| Formula | Symmetry | System | Theory | Remark | Result |
|---|---|---|---|---|---|
| anatase TiO2 | I41/amd | interstitial Ca, in the lowest form on its migration path | hybrid DFT (HSE06) | a rival form or path lies close; not checked against measurements | trace of the relaxation volume tensor for q = +2, E$_{F}$ at the VBM 15.2 Å3; V$_{rel}$ (q = +2, E$_{F}$ = CBM) 14.7 Å3 |
| bare Au(111) | - | ordered monolayer of the sulfonic acid C12H26O3S (R-SO3H → RSO3* + ½ H2, R = dodecyl), 4.58 molecules per nm², 1 per cell | optB88-vdW on rev-vdW-DF2 geometries | not checked against measurements; without the herringbone reconstruction | reaction energy per molecule relative to the uncoated surface and gas-phase molecules (negative = favorable) -1.60 eV |
| reaction [Ce(H$_{2}$O)$_{8}$]³⁺ + C$_{3}$H$_{6}$NO$_{2}$⁻ ⇌ [Ce(C$_{3}$H$_{6}$NO$_{2}$)(H$_{2}$O)$_{6}$]²⁺ + 2 H$_{2}$O in aqueous solution | - | ligand, in any protonation state: β-alaninate | PBE0-D3(BJ)/SMD//B3LYP-D4 with no outer waters | the same calculation in ωB97M-V/SMD missed its lab check; the method's mean absolute error on like measurements is 10.0 log units | log10 of the complex formation constant at 25 °C 10.5 |
| Pd diffusion along the coincidence-site-lattice interface between Cu(111) and N-terminated WC-structured TaN(0001) | - | 4:3 supercell match, relative rotation 30°, with the strain (-0.6% and -0.6%) applied to TaN | DFT-PBEsol | the same calculation in r2SCAN missed its lab check; an idealized interface | energy barrier for migration along [-101] of the pair formed by Pd on a Cu site and a Cu vacancy 1.20 eV; energy barrier for migration along [1-21] of the pair formed by Pd on a Cu site and a Cu vacancy 1.20 eV |
| amorphous Si$_{4}$O$_{5}$N$_{2}$ network | - | reaction Si-N + H2 → Si-H + H-N of one molecule with one Si-N bond, at one 1.71 Å bond picked as typical, with the attacked Si bonded to 1 O and 3 N, and the leaving N to 3 Si at angles of 113° and 119° to the bond, before the molecule comes | r²SCAN+rVV10 | a learned potential made the glass | QTAIM charge of the attacked Si center 3.13 e; Bader charge on the leaving N atom -2.32 e |
| RuCl2(CO)3 on CH3CH(CH2)CH3-covered, Al-terminated RuAl(100) (CH3CH(CH2)CH3 coverage 1.9 nm⁻²) | - | slab cell with a surface area of 1.07 nm² | optB88-vdW//rev-vdW-DF2 | the same calculation in rev-vdW-DF2 missed its lab check on clean surfaces; it may split as it lands | adsorption energy (negative values indicate binding) -4.66 eV |
| Nb4N3 | I4/mmm | Sn on N's site, the lowest of the inequivalent sites | DFT (r2SCAN) | not checked against measurements | Sn impurity formation energy, referenced to bulk Sn and N$_{2}$ 9.84 eV |
| bare AlN(10-10) | - | reaction N2H4 → NHNH2* + H* (dissociative adsorption), 0.93 nm² cell | rev-vdW-DF2//r²SCAN+rVV10 | r2SCAN+rVV10 missed its lab check on barriers | activation energy from the adsorbed state 0.06 eV; transition-state energy relative to the separated reactants -2.46 eV; reverse barrier 0.63 eV |
| amorphous In-Ga-Zn-O (In:Ga:Zn = 4:1:1) | - | O atom (bonded to 3 In and 1 Zn; 3.87 Å from the defect) at interstitial H (charge -1; as H on metal; nearest metals In at 1.8 Å, In at 3.1 Å, In at 3.4 Å, In at 3.5 Å and In at 3.5 Å) | DFT (r2SCAN) | such values missed their lab check; a learned potential made the glass; usually not the lowest form at this charge; the sign means little, as η is near 1 | NQCC C_Q for ¹⁷O -1.80 MHz; electric-field-gradient (EFG) asymmetry η 0.91 |
| solid Ca(C14H23)2(thf) (C14H23 has SMILES CC(C)c1cc(C(C)C)c(C(C)C)[cH-]1) | - | hypothetical molecular crystal built by substitution into the Sr analogue's structure, C2/c, 2 f.u. per primitive cell | rev-vdW-DF2 | this method missed its lab check on differences between like compounds; this functional's sublimation energies depend on the pseudopotentials | enthalpy change on sublimation at 298 K 171.6 kJ mol⁻¹ |
| gaseous Sn(dmamp)2 | - | name: bis(1-dimethylamino-2-methyl-2-propoxo)tin | G0W0@ωB97X-D3(BJ)//ωB97X-D3(BJ) | not checked against measurements | ionisation energy of occupied level 2, counted from the highest, degenerate levels grouped 8.5 eV; ionisation energy of occupied level 3, counted from the highest, degenerate levels grouped 9.0 eV; ionisation energy of occupied level 4, counted from the highest, degenerate levels grouped 9.4 eV; ionisation energy of occupied level 5, counted from the highest, degenerate levels grouped 10.0 eV; ionisation energy of occupied level 6, counted from the highest, degenerate levels grouped 10.7 eV; ionisation energy of occupied level 7, counted from the highest, degenerate levels grouped 11.9 eV |
| reaction HCl* → Cl* + H* on Si-terminated IrSi(011) (axes b < a < c) precovered with 5.1 OH per nm² | - | surface cell area 1.57 nm² | harmonic transition-state theory on r²SCAN+rVV10//rev-vdW-DF2 | the same calculation in rev-vdW-DF2 missed its lab check on clean surfaces' barriers; any barrier to entering the layer is left out | log10 of the reactive uptake coefficient at 300 °C, excluding site blocking by the layer -0.1 |
| bare monoclinic-phase HfO$_{2}$ (001) substrate | - | C atom (bonded to 3 H and N; one of 2 alike) of intact adsorbed SiMe3(NMe2), coverage 0.95 × 10¹⁴ cm⁻² | r²SCAN on r²SCAN+rVV10 geometries | the surface is metastable, as it has a lower form; a bond of the surface opens | ground-state Bader charge of C 0.24 e; Bader charge of C with the core hole (hole charge included) -0.83 e; Bader electrons gained by the adsorbate upon core-hole creation (overestimates the charge transfer) 0.13; difference between the highest and lowest initial-state C 1s shifts of like atoms 0.06 eV |
| decomposition of Si$_{2}$H$_{6}$* to SiH$_{3}$SiH$_{2}$* + H* over Ni/Si-terminated NiSi(111) in the presence of coadsorbed CH$_{2}$CHCH$_{2}$ (1.7 nm⁻²) | - | surface cell area 1.16 nm² | optB88-vdW//rev-vdW-DF2 | the same calculation in rev-vdW-DF2 missed its lab check on clean surfaces' barriers; an adsorbed state may be short-lived; it may split as it lands | reaction barrier measured from the adsorbed reactant 0.24 eV |
| α-cristobalite SiO2(101) with 4.9 single silanols per nm² | - | etch step (*NH)Si(CH3)3 + HCl(g) → *NH2 + SiCl(CH3)3(g) (HCl breaking the last Si-N back bond), 1.63 nm² cell | transition-state theory on RPBE//r²SCAN+rVV10 | r2SCAN+rVV10 missed its lab check on barriers; a higher saddle may lie on the way; the saddle covers only a later part of the step | log₁₀[r(1 Torr, 25 °C)/s⁻¹] for reaction from the gas phase (r per free site) -12.6; log₁₀[r(1 Torr, 250 °C)/s⁻¹] for reaction from the gas phase (r per free site) -6.6; log₁₀[r(1 Torr, 600 °C)/s⁻¹] for reaction from the gas phase (r per free site) -3.3; log10 of the rate constant in s⁻¹ for reaction from the adsorbed state at 25 °C -4.5 |
| (2×2) phase of fcc-site O on Ir(111) at 1/4 ML coverage | - | surface Ir atom (bonded to 9 Ir, and to Cl of the adsorbate; 1.2 Å below the adsorbate-free surface's top heavy atom) beside intact adsorbed SiCl2, coverage 0.98 × 10¹⁴ cm⁻² | r²SCAN on r²SCAN+rVV10 geometries | a bond of the surface opens | ground-state Bader charge of Ir 0.07 e; Bader charge of Ir with the core hole (hole charge included) -0.09 e |
| clean InAs(111)B-(2×2) surface | - | reaction AsH3(g) → AsH2* + H* (dissociative adsorption) at two atoms of one trimer (bare As and bare As), 1.92 nm² surface cell | r²SCAN+rVV10 | this method missed its lab check on barriers; other bonds change too | reverse barrier 0.54 eV |
| amorphous InGaZnO$_{4}$ surface with 6.9 OH groups per nm² | - | band of the O-H stretch of hydrogen-bonded OH bonded to Ga and In (one mode per cell) at the reacting site before the step O-GaMe2* + H2O → O-GaMe(OH)* + CH4 (earlier: GaMe3 binds at O-H and loses Me as CH4), cell area 1.2 nm² | rev-vdW-DF2 | not checked against measurements; one small patch, and a learned potential made the glass | I$_{IR}$ per cell (E ⊥ surface) 4.2 km/mol |
| NO adsorbed on fluorinated bixbyite Y2O3(111), with 3.1 bridging F per nm² | - | coverage 0.52 per nm², intact | HSE06-D3//r²SCAN+rVV10 | not checked against measurements | E$_{ads}$ (negative for stable adsorption) -0.33 eV |
| N on O's site in amorphous Ga-Zn oxide (Ga:Zn = 5:1) | - | at an O site originally bonded to Ga at 1.81 Å, Ga at 1.92 Å, Zn at 2.02 Å | DFT (r2SCAN) | a learned potential made the glass; not checked against measurements, and a related check on crystals missed; the RPA puts such levels lower in energy; one site in one model | (1+/1-) charge transition level below the CBM 1.24 eV |
| Si(110) slab with H atoms on the remaining surface sites | - | band of the bend of SiH bonded to Ge and two Si (2 modes per cell) at the reacting site before the step Br* + H* → HBr(g) (at two bonded surface atoms (Ge-Br and Ge-H)), cell area 1.3 nm² | rev-vdW-DF2 | - | intensity-weighted band center in the harmonic approximation 601 cm⁻¹ |
| step MoO$_{2}$Cl$_{2}$* + H* → MoO$_{2}$Cl* + HCl* on Si-terminated Mo$_{3}$Si(110) at a pre-existing H coverage of 14.8 per nm² | - | surface cell area 1.35 nm² | RPBE//rev-vdW-DF2 | the layer rearranges into a higher form than its reference, and a lower one may exist; an adsorbed state may be short-lived | activation barrier with respect to the separately adsorbed reactants 0.76 eV |
| dissociation of HCN* into CH* and N* on the Si-terminated TaSi$_{2}$(10-12) surface precovered with 7.9 Si atoms/nm² | - | surface cell area 1.53 nm² | r²SCAN+rVV10//rev-vdW-DF2 | the same calculation in rev-vdW-DF2 missed its lab check on clean surfaces' barriers; the surface itself rearranges | E$_{TS}$ − E(separately adsorbed products) 2.11 eV |
| reaction Al(N(CH3)2)2(Me-amd)* → Al(N(CH3)2)2* + Me-amd* on Al/Cu-terminated θ-CuAl2(101) | - | Me-amd: N,N'-dimethylacetamidinate | rev-vdW-DF2 | this method puts whole depositions too far uphill | ΔE$_{r}$ (each adsorbed species calculated separately) 0.12 eV |
| a single Al adatom at an A step (with a square microfacet), with In in every second site of its edge, of Al(111) | - | - | DFT-PBEsol | the same calculation in r2SCAN+rVV10 missed its lab check on metal adatoms; the adatom is metastable, as it's lower once it enters or rearranges the surface; the added element's arrangement is assumed | adsorption energy at the base of the step, with respect to an isolated atom (negative means binding) -3.517 eV |
| BAs | F-43m | In on B's site at the B core of the 90° Shockley partial, Burgers vector 1/6⟨112⟩, line along ⟨110⟩, glide plane (111), core structure: glide set, with the double-period reconstruction, one defect per 13.5 Å of line | HSE06 on r²SCAN geometries | the same calculation in r2SCAN missed its lab check in Si | dislocation binding energy for a Fermi level 0.13 eV above the valence band maximum, positive if attractive 1.58 eV; dislocation binding energy for a Fermi level 0.98 eV above the valence band maximum, positive if attractive 1.49 eV |
| amorphous In-Ga-Zn-O (In:Ga:Zn = 2:1:2) | - | O atom (neighbours Ga at 1.93 Å (which has 4 O), Ga at 1.93 Å (4 O), Zn at 2.00 Å (4 O), Zn at 2.05 Å (2 O); 2.86 Å from the defect) at an O vacancy with one H 2.2 Å away (charge -1; as H on metal; the missing O was bonded to 2 In and 1 Zn; the metals nearest to the vacant site are Zn at 1.7 Å, In at 2.0 Å, In at 2.4 Å, Zn at 2.9 Å and Ga at 3.5 Å) | r²SCAN ΔSCF | not checked against measurements; a learned potential made the glass; metals trap two of the electrons, and in HSE06 such forms are almost never as stable as charge +1; without the cell's charged background, about 0.2 eV higher per unit of positive charge | XPS chemical shift ΔE$_{b}$ of the O 1s level relative to its mean in the defect-free film 1.08 eV |
| hydroxylated wurtzite ZnO(0001), with 5.6 bridging OH per nm² | - | surface Zn atom (bonded to 4 O; 1.2 Å below the adsorbate-free surface's top heavy atom; one of 4 alike) beside reacted SiH2Cl2 (split into ClH2Si (on O) and Cl (on Zn)), coverage 0.92 per nm² | r²SCAN ΔSCF on r²SCAN+rVV10 geometries | its lab check passed, but had no case like this; the slab has an unscreened polarization field; the slab's own field lowers the top's lines by roughly 0.2 eV against the substrate's; other products may be lower | Zn 2p3/2 core-level shift with respect to the substrate line 0.31 eV; ΔBE_initial(Zn 2p3/2) vs. substrate peak 0.11 eV |
| 4H-SiC(0001), with one H on each top Si atom, after adsorbing 12.2 H per nm² | - | 0.98 nm² cell | r²SCAN+rVV10 | a rebuilt layer, which a real surface needn't reach; on the hexagonally stacked one of this polytype's two terraces; this method missed its lab check on level shifts | ΔE$_{vac}$ vs. the unmodified surface (referenced to the potential deep in the slab) -0.57 eV |
| polar orthorhombic (Pca21) Hf0.25Zr0.75O2 with Ba on 3.12% of the cation sites and compensating vacancies on 1.56% of the O sites | - | stress-free, one quasi-random Zr24Hf7BaO63 cell, single domain, axis 1 the long one and 3 along the polarization as counted from fluorite | hybrid DFT (HSE06) | not checked against measurements | elastic modulus C44 88 GPa; elastic modulus C55 77 GPa; elastic modulus C66 111 GPa |
| GaSb(110) (clean surface) | - | etch step *GaCl + HCl(g) → *GaCl-Cl + H (on 1 Sb) (HCl splitting its H-Cl bond; once the site has reacted with 1 HCl), 1.58 nm² surface cell | r²SCAN+rVV10 | other bonds change too; the product isn't quite the equation's | zero-point vibrational energy (ZPVE) contribution to the reaction energy from isolated reactants to product 0.02 eV |
| AlN in the flat-layer P6_3/mmc-type hexagonal structure (planarity imposed), with Ca on 8.33% and Hf on 8.33% of cation sites | - | in-plane lattice fixed to that of wurtzite (0001) at +1% biaxial strain, one Al$_{40}$Ca$_{4}$Hf$_{4}$N$_{48}$ special quasirandom structure | r²SCAN+rVV10 | not checked against measurements | energy referenced to the wurtzite film 297.6 meV per formula unit |